tetragonal GaBP2 [P-4m2] was studied in DFT (PBE), where its calculated band gap E_g equals 0.3 eV.